Calculated properties

AlGaS4Sr [#125]; CAM-B3LYP; calculated smallest direct gap: 6.918 eV; shear modulus (Hill average): 22.81 GPa; Young's modulus (Hill average): 56.67 GPa; elastic constant C11: 56.40 GPa; elastic constant C12: 22.62 GPa; elastic constant C13: 16.21 GPa
SnGeSi6 [Pmm2], at 2 GPa; GFN1-xTB (tight binding) (remark: doubtful: the gap is so narrow that the bands may be crossed or inverted); calculated smallest direct gap: 0.206 eV
BrCLaN2 [#11], keeping the LaCN2Cl lattice; r2SCAN50; calculated smallest direct gap: 7.680 eV
LuTaO4 [Cmc21]; HSE06; calculated smallest direct gap: 5.481 eV; hole mass (harmonic mean over directions): 1.873 m_e; shear modulus (Hill average): 69.97 GPa; Young's modulus (Hill average): 174.9 GPa; Poisson's ratio (Hill average): 0.250; longitudinal speed of sound in a polycrystal: 4.862 km/s
rutile SnO2 [P42/mnm], -1.5% uniaxial strain along [110]; WC; calculated smallest direct gap: 0.992 eV [experimental value: SnO2 (P42/mnm): band gap = 3.7 eV (n-type)]
Al3PSb2 [P3m1], on the lattice of Ga3PSb2; PBEsol+SOC (remark: doubtful: the gap is so narrow that the bands may be crossed or inverted); calculated smallest direct gap: 0.126 eV
palmierite-type Ba3Nb2O8, under biaxial strain of -2.4% in the (0001) plane; HSE06; calculated smallest direct gap: 6.326 eV
Hf3S8Zr [#10]; HSE06; calculated smallest direct gap: 1.326 eV
CdZn4Se4Te [Imm2]; HSE06; calculated smallest direct gap: 1.667 eV
kesterite Cu2Se4SnZn [#82], ε_biax = +1% in the (100) plane, all other strains zero; HSE06; calculated smallest direct gap: 0.867 eV; energy relative to the unstrained cell: 1.630 meV/atom; mean in-plane stress, positive in tension: 1.255 GPa [experimental value: unstrained Cu2Se4SnZn (I-4): band gap = 1.04 eV]
F2HLi3 [#71]; HSE06; calculated smallest direct gap: 7.362 eV
ScGaAlN3 [I4mm], at 4 GPa; HSE06; calculated smallest direct gap: 1.950 eV
Hf2NbS12V5 [#1], under biaxial strain of +1.2% in the (001) plane; HSE06; calculated smallest direct gap: 1.417 eV; energy relative to the unstrained cell: 2.089 meV/atom; mean in-plane stress, positive in tension: 1.349 GPa
F6GeLiNa [#149]; r2SCAN+D3(BJ)-ATM; calculated smallest direct gap: 7.551 eV
Hg2Mg2SeTe3 [#115]; HLE16; calculated smallest direct gap: 1.182 eV
CuGa3As2Te2 [P-4m2], -0.5% biaxial strain in the (110) plane; r2SCAN; calculated smallest direct gap: 0.357 eV